Task: estimate the PET-OMat-S (machine-learned potential) result for TiV5CrMo in Immm.
Answer: energy of mixing from TiV5Mo2 and TiV5Cr2 in the I4/mmm structure 8.957 meV/atom